Calculated properties

formula, symmetry, case, method, result
Sc2Y, "R-3m, no. 166", "(11-20) facet, slab thickness = 5.0 Å", PBEsol, density of states within about 0.2 eV of the Fermi level 2.157 states/eV per atom
ordered Hf0.5Zr0.5N, "P-6m2, no. 187", "(11-20) facet, slab thickness = 4.7 Å", PBE, density of states within about 0.2 eV of the Fermi level 0.650 states/eV per atom
TiCoSi, "P-62m, no. 189", "(10-10) facet, slab thickness = 5.2 Å", PBEsol, density of states within about 0.2 eV of the Fermi level 1.228 states/eV per atom
Fe2PBr, "P4mm, no. 99", "2D form, 3 ML", PBE+rVV10L, density of states within about 0.2 eV of the Fermi level 0.641 states/eV per atom; spin polarisation near the Fermi level -15.93 %; largest spin moment on one atom 2.316 μB
B19 TiPt, -, "(100) facet, slab thickness = 11.6 Å", PBEsol, density of states within about 0.2 eV of the Fermi level 1.158 states/eV per atom
HfTaC2, "P4/mmm, no. 123", "(110) facet, slab thickness = 6.8 Å", PBE, density of states within about 0.2 eV of the Fermi level 0.266 states/eV per atom
FeB-type titanium monosilicide, -, "(001) facet, slab thickness = 9.9 Å", LDA, density of states within about 0.2 eV of the Fermi level 0.879 states/eV per atom
L10 TiGa, -, "(110) facet, slab thickness = 21.6 Å", PBEsol, density of states within about 0.2 eV of the Fermi level 0.815 states/eV per atom
Pd (palladium), "Fd-3m, no. 227", "(001) facet, slab thickness = 6.6 Å", PBEsol, density of states within about 0.2 eV of the Fermi level 1.715 states/eV per atom
TiNbN2, P3m1, -, PBE, density of states within about 0.2 eV of the Fermi level 0.705 states/eV per atom; mean Fermi velocity 2.835 10⁵ m/s
Ag3Sb, Pmmn, -, PBE+D3(BJ), density of states within about 0.2 eV of the Fermi level 0.222 states/eV per atom
vanadium aluminium carbide MAX phase, -, -, r2SCAN, density of states within about 0.2 eV of the Fermi level 0.538 states/eV per atom